First-principles data

intermetallic Cs5Au5HgBi4 (P2/m) by r2SCAN → density 6.99 g/cm³, energy above competing phases 28 meV/atom, cohesive energy 2.41 eV/atom
tungsten germanide (W7Ge3) (P21/m) by r2SCAN → net magnetic moment 0.0 μB/atom